First-principles data

A tungsten-on-gallium substitution in GaN (M_tot = 0 μ_B at q = +3, M_tot = 1 μ_B at q = +2) was studied in HISS, where its generalized coordinate change ΔQ, charge states +3/+2 equals 1.46 amu^½ Å and its largest shift in atomic position between the relaxed +3 and +2 charge states equals 0.08 Å.

Within r2SCAN+rVV10, hydroxylated wurtzite ZnO(0001) with 5.6 bridging OH per nm², after adsorbing 0.9 HF per nm² (A = 1.08 nm² per surface cell) (remark: a rebuilt layer, which a real surface needn't reach; from a provisional projection; the polar slab has an unscreened field) is found to have a mean ICOHP for F-Zn pairs where the added F binds to 3 Zn of -0.97 eV and an ICOBI-derived mean bond order of F–Zn bonds formed by added F having 3 Zn in the first coordination shell of 0.12.

Within r2SCAN, F on O's site in amorphous In-Ga oxide (In:Ga = 1:2) (charge -1, as a fluoride ion, with two electrons trapped near it, with F bonded to Ga at 2.13 Å, Ga at 2.16 Å, In at 2.23 Å) (remark: a learned potential made the glass) is found to have a highest harmonic vibrational frequency of the defect atoms (host fixed) of 315 cm⁻¹ and an AIM charge q(F) of that atom of -0.82 e.

a substrate-free ZrO₂ film with a thickness of 8 cation layers, cut parallel to the (101) plane of the polar Pca21 crystal (P ∥ c, 2 H₂O(ads) per face, 37 Å² cell) was studied in one-shot HSE06 on r2SCAN+rVV10 orbitals and geometries (remark: not checked against measurements; it may have no barrier to the lower form; sensitive to the arrangement of H; only metastable; the k-mesh can miss a band edge), where its bulk-referenced electron affinity (positive polarization face) equals 0.12 eV and its E_ea relative to the bulk conduction-band edge (negatively polarised face) equals 2.07 eV.

the gas-phase dissociative electron attachment e⁻ + AlMe(OSiMe3) → Al(OSiMe3) + CH3⁻ was studied in ωB97M-V//ωB97X-D3(BJ) (remark: not checked against measurements), where its thermochemical threshold at 0 K equals 1.19 eV.

The etch step (*N)2(*NH)Si(NH2) + H2O(g) → (*N)(*NH)Si(NH2)(OH) + *NH (H2O breaking the Si-N back bond (to *N)) on a-Si₃N₄ with 4.3 NH₂/nm² and 4.3 NH/nm² (at the Si atom initially coordinated to four N atoms at 1.71, 1.71, 1.81 and 1.85 Å, breaking the 1.85 Å bond, 1.16 nm² supercell) was studied in r2SCAN+rVV10 (remark: this method missed its lab check on barriers; a higher saddle may lie on the way; its edge-sharing tetrahedra may be unusually reactive; one patch of a glass that a learned potential made; one site of one small amorphous model; the surface is metastable, as it has a lower form), where its ΔE‡ relative to the adsorbed reactants equals 1.45 eV, its saddle-point energy relative to the separated-reactant asymptote equals 0.72 eV and its backward activation energy E_a,b equals 2.73 eV.

Within ωB97M-V//r2SCAN+rVV10, the reaction Zr(py)2* + 4 F* → Zr vacancy + ZrF4(py)2(g) (py = pyridine) at a top Zr atom (originally bonded to 6 F) on (100)-oriented β-ZrF₄ surface (A = 1.54 nm² per surface cell) (remark: not checked against measurements; a state may be metastable) is found to have an energy to desorb the etch product of 4.30 eV.

the dissociation of adsorbed NH₃ into adsorbed NH₂ and H on CH₂CHCH₂-precovered Mo(110) (1.8 CH₂CHCH₂ per nm²) (lateral cell area: 1.12 nm²) was studied in RPBE//rev-vdW-DF2, where its reaction barrier measured from the adsorbed reactant equals 0.77 eV, its reverse reaction barrier with respect to separately adsorbed products equals 1.62 eV and its change in transition-state energy from the clean surface, with both energies relative to the gas equals 0.05 eV.

Within r2SCAN, the 7 non-hydroxyl O atoms (those within 4 Å of the defect) at interstitial H (charge -1; as a hydroxyl; nearest metals Zn at 2.4 Å, In at 2.7 Å, Ga at 3.0 Å, Zn at 3.4 Å and Zn at 4.0 Å) in low-density non-crystalline InGaZnO₄ (mass density 4.75 g/cm³) (remark: not checked against measurements; a learned potential made the glass; metals trap two of the electrons, and in HSE06 such forms are almost never as stable as charge +1; includes a lasting rearrangement of the glass; without the cell's charged background, about 0.2 eV higher per unit of positive charge) is found to have an average defect-induced change in the initial-state O 1s binding energy of the same atoms of -0.03 eV.

The sulfur–hydrogen complex (S_Si–Hᵢ) in Si (M_tot = 0 μ_B at q = +1, M_tot = 1 μ_B at q = 0) was studied in HSE06 + one-dimensional multiphonon theory (remark: depends on the cell's size; from an extrapolated curve; near or past the s-wave limit, so it only shows fast capture; such values missed their lab check badly, and real capture can be far faster), where its direct NMP electron capture cross section, 300 K, charge state +1 equals 1.9e-13 cm², its direct NMP electron capture cross section, 150 K, charge state +1 equals 4e-13 cm², its direct NMP electron capture cross section, 450 K, charge state +1 equals 1.2e-13 cm², its electron capture coefficient C_n at 300 K by direct multiphonon capture, initial charge state +1 equals 4e-06 cm³/s and its apparent activation energy for thermally activated electron capture, from σ_n(T) near 300 K, capture at charge +1 equals -0.03 eV.

Within r2SCAN+rVV10//rev-vdW-DF2, the reaction SiCH3* → CH3* + Si* on Si-terminated TiSi(210) (axes b < c < a) (remark: not checked against measurements) is found to have a reaction energy E_rxn, non-interacting separate adsorbates of 0.27 eV.

As in place of one Si atom in the top plane of the Si/Ti-terminated C54-TiSi2(131) surface (lattice parameters a < b < c) was studied in BEEF-vdW on rescaled rev-vdW-DF2 geometries (remark: the same calculation in rev-vdW-DF2 missed its lab check on pure metals), where its E_form(As_Si) with respect to AsH₃(g) − 3/2 H₂(g) and solid Si equals -1.48 eV and its energy change on moving the impurity to this site from an equivalent site 4.6 Å below the surface equals -0.84 eV.

Within ωB97M-V//PBE0-D3(BJ), the gas-phase reaction Al(N(CH3)2)F2 → AlHF2 + CH3NCH2 (remark: not checked against measurements) is found to have a 298 K enthalpy of reaction of 175.6 kJ mol⁻¹.

Within r2SCAN+rVV10 with HSE06 band edges, a zinc-on-tungsten substitution in tungstenite (WS₂) (space group P6₃/mmc) (using elemental reference phases for the atomic chemical potentials) (remark: a lower state may be missing; not checked against measurements) is found to have a ΔH_f (E_F = E_VBM + E_g/2) of 4.62 eV and a preferred defect charge q with the electron chemical potential at mid-gap of -1 e.

Within rev-vdW-DF2//r2SCAN+rVV10, the reaction HfCl4 → HfCl3* + Cl* at a full inhibitor layer of aniline (bound by aniline → C6H6N* + ½ H2; 3.9 per nm²), less one molecule per cell, on bare Cu(100) (1.01 nm² cell) (remark: not checked against measurements) is found to have a ΔE‡ relative to the separated reactants of -0.92 eV, a transition-state energy relative to the adsorbed state of 0.59 eV, an inhibitor-induced shift in transition-state energy (inhibited minus uninhibited surface, each at its best site) of -0.12 eV and an energy change of reaction from isolated reactants to adsorbed products of -1.01 eV.

Within harmonic transition-state theory on RPBE//rev-vdW-DF2, the reaction SiBr* + H* → HBr* + Si* on Si-terminated hexagonal MoSi2(10-11) is found to have a log10 of the forward reaction rate per site in s⁻¹ at unit coverages and 200 °C of -4.7, a log10 of the forward reaction rate per site in s⁻¹ at unit coverages and 300 °C of -1.6, a log10 of the forward reaction rate per site in s⁻¹ at unit coverages and 400 °C of 0.6 and a log₁₀(k_−1/s⁻¹), reverse step, per site with θ = 1 for each reacting adsorbate, T = 300 °C of 8.1.

Within HSE06, a vacancy of In in bixbyite In2O3 (space group Ia-3) (charge +2, spin 3/2, on the In site with 6 O at a mean 2.19 Å, about C2 symmetry) (remark: a lower, rearranged state exists; the state is in doubt; the ground state is unsure) is found to have a net spin magnetization summed over all In sites of -0.04 electrons and a net spin magnetization summed over all O sites of 3.04 electrons.

Within rev-vdW-DF2//r2SCAN+rVV10, tetrakis(dimethylamido)hafnium adsorbed on a full inhibitor layer of ethanol (bound by EtOH + OH* → C2H5O* + H2O; 4.7 per nm²), less one molecule per cell, on amorphous Ta₂O₅ film surface with an areal OH density of 4.7/nm² (slab cell with a surface area of 1.27 nm²) (remark: not checked against measurements; one patch of a glass that a learned potential made; the slab has a lower form) is found to have an adsorption energy for molecular (undissociated) adsorption, negative if favourable of -1.57 eV.

Within r2SCAN+rVV10, the reaction Si-C + NH3 → Si-NH2 + H-C of one molecule with one Si-C bond in bridged organosilica glass (SiCOH) with 25% CH₂ and 75% O bridges (simulated as Si₃₂C₁₆O₄₈H₃₂) (at one 1.84 Å bond picked for a low product, with the attacked Si bonded to 3 O and 1 C, and the leaving C to 2 H and 2 Si at angles of 106°, 111° and 117° to the bond, at the transition state) (remark: the glass is a bond-switching model) is found to have an imaginary normal-mode frequency with the remainder of the glass matrix immobilized of 712 cm⁻¹, a distance between the attacked Si and the leaving C of 2.69 Å, a Si–N distance (attacked atom to the molecule's N) of 1.83 Å, a distance between the N of the molecule and the transferred H of 1.11 Å and a leaving C–transferred H separation of 1.68 Å.

Within ωB97M-V//ωB97X-D3(BJ), Cl-atom loss on electron ionization of gaseous AuCl(NH₃) (products: Au(NH₃)⁺ + Cl + 2 e⁻) (remark: not checked against measurements) is found to have a thermochemical threshold at 0 K of 11.02 eV.

the gas-phase reaction AlH2Et → AlH2 + Et was studied in a collision-limit estimate on r2SCAN-D4//PBE0-D3(BJ) (remark: not checked against measurements), where its upper limit of log10 k∞ (k∞ in s⁻¹) at 200 °C equals -13.4, its upper limit of log10 k∞ (k∞ in s⁻¹) at 300 °C equals -7.8 and its upper limit of log10 k∞ (k∞ in s⁻¹) at 400 °C equals -3.9.

The reaction O-H* + HfCp2Cl2 → O-Hf(C5H5)2Cl* + HCl (HfCp2Cl2 = dichlorobis(cyclopentadienyl)hafnium) at a full inhibitor layer of bis(dimethylamino)dimethylsilane (bound by SiMe2(NMe2)2 + H* → SiC4H12N* + C2H7N; 1.7 per nm²), less one molecule per cell, on amorphous HfO₂ film surface with an areal OH density of 6.7/nm² (in-plane cell area 1.19 nm², pressure of the gas 10 Pa) was studied in transition-state theory on r2SCAN+rVV10 (remark: not checked against measurements; from a constrained structure, not a true saddle; one patch of a glass that a learned potential made; with estimated vibrations), where its k_B T² d ln k/dT for the reaction from the adsorbed state at 250 °C equals 1.36 eV, its log10(ν / s⁻¹) of the reaction out of the adsorbed state at 250 °C equals 13.4, its log10 of the rate constant from the adsorbed state in s⁻¹ at 250 °C equals 0.3 and its log10 of the reaction probability at 250 °C equals -5.8.

Within ωB97M-V//ωB97X-D3(BJ), gaseous RuMe3⁻ (anion of: trimethylruthenium) is found to have a GS spin multiplicity of 1.

Within r2SCAN, an O atom (bonded to 2 In and 1 Ga; 3.79 Å from the defect) at an O vacancy holding two H (charge 0; as two H on metals; the missing O was bonded to 2 In and 1 Ga; nearest metals Ga at 1.8 Å, In at 2.1 Å, In at 2.4 Å, Ga at 3.4 Å and Zn at 3.5 Å) in amorphous In-Ga-Zn oxide (In:Ga:Zn = 3:1:2) (remark: not checked against measurements; a learned potential made the glass; with the core hole its sign may differ) is found to have an initial-state O 1s binding energy relative to the average for oxygen in the defect-free film of -0.18 eV and an O 1s binding energy shift in the initial-state approximation, relative to the same atom without the defect of -0.06 eV.

A C atom (in C4H11O2Si; bonded to 2 H, C and Si) of the adsorbed product of the step O-Si(nPr)(OMe)2* + H2O → O-Si(nPr)(OH)(OMe)* + MeOH (earlier: Si(nPr)(OMe)3 binds at O-H and loses OMe as MeOH) on am-SiO₂ with a surface OH concentration of 4.1 per nm² (at a coverage of 0.69/nm²) was studied in r2SCAN ΔSCF on r2SCAN+rVV10 geometries (remark: its lab check passed, but had no case like this; one small patch, and a learned potential made the glass; the surface is metastable, as it has a lower form; the product may have lower forms), where its C 1s binding energy (referenced to the vacuum level of the adsorbate-free surface, calibrated to one measured line) equals 289.63 eV.

Within optB88-vdW on rev-vdW-DF2 geometries, an ordered monolayer of the thiol C12H23F3S (R-SH → RS* + H*, R = 12,12,12-trifluorododecyl, H* on a surface anion) on α-Al₂O₃ (surface orientation (0001), no adsorbates) (surface density 3.83 molecules per nm², 3 in each cell) (remark: this kind of calculation missed its lab check; such changes were mostly too negative; includes a rearrangement of the surface; a surface atom has sunk, which raises the work function, and another form may be as low) is found to have a surface-dipole contribution to the work function change on coating (vacuum-level step, no band bending) of 3.37 eV.

Within RPBE + transition-state theory with r2SCAN vibrations, LaSi₂ (space group I4₁/amd) (off-stoichiometric, +0.2 at.% La) (remark: the same calculation in r2SCAN missed its lab check on diffusion in compounds; leaves out a mechanism that could be faster; a lower path may exist) is found to have an Arrhenius activation energy of the c-axis mass-transport diffusion coefficient of complete formula units (not a tracer coefficient) at 300 °C of 3.88 eV, a log10 of the mass-transport (not tracer) diffusion coefficient of whole formula units in cm²/s at 100 °C along the c axis of -50.4, a log10 of the mass-transport (not tracer) diffusion coefficient of whole formula units in cm²/s at 300 °C along the c axis of -32.1 and a log10 of the mass-transport (not tracer) diffusion coefficient of whole formula units in cm²/s at 400 °C along the c axis of -27.0.

Within r2SCAN, N on O's site in amorphous In-Ga oxide (In:Ga = 3:1) (at an O site originally bonded to Ga at 1.84 Å, Ga at 1.88 Å, In at 2.18 Å, Fermi level at the conduction band minimum, against ½N2 and ½O2) (remark: a learned potential made the glass; not checked against measurements, and a related check on crystals missed; a single hole may be bound too weakly; one site in one model) is found to have a defect formation energy E^f[X^q] for q = 0 of 4.72 eV.

The carbon interstitial in monoclinic Ga₂O₃ (spin magnetic moments of 1 and 0 μB in charge states +1 and 0, respectively, metastable in charge state +1) was studied in r2SCAN (remark: one charge is never the lowest (negative U); the host also self-traps holes; such energies were too low in their lab check), where its vertical emission energy for radiative hole capture at charge state 0 equals 0.97 eV.

decomposition of adsorbed Zn(C₂H₅)₂ to adsorbed Zn(C₂H₅) and adsorbed C₂H₅ on Ir(111) with 11.6 preadsorbed F atoms per nm² (lateral cell area: 1.03 nm²) was studied in optB88-vdW//rev-vdW-DF2 (remark: the same calculation in rev-vdW-DF2 missed its lab check on clean surfaces' barriers; a reactant or product has no intact minimum; further bonds break past the saddle; it binds differently on the clean surface), where its change in transition-state energy from the clean surface, with both energies relative to the gas equals -1.20 eV.

A lithium-on-gallium substitution in GaAs (net charge -2 e) was studied in r2SCAN, where its d_Li–As (4 nearest As) equals 2.42 Å and its stretching force constant between lithium and each of its 4 nearest arsenic atoms equals 3.4 eV/Å².

Within RPBE//rev-vdW-DF2, the reaction CH3C(CH3)N* → CH3C(CH2)N* + H* on Si-terminated TaSi2(10-12) is found to have a reaction barrier measured from the adsorbed reactant of 1.51 eV.